Cr<sub>4</sub>HfW (F-43m, No. 216), manganese-for-chromium substitution, 1 of 16 replaced by HSEsol => mean density of states in a window of roughly ±0.4 eV centred on E<sub>F</sub> 0.652 states/eV per atom